{"formula": "ZrTi2Nb2N5", "sg": "I4mm, #107", "case": "O dopant on a N site (next to 5 Ti and 1 Zr), 1 in 25", "xc": "r2SCAN meta-GGA", "remark": "doubtful", "substitution energy [eV]": -1.52}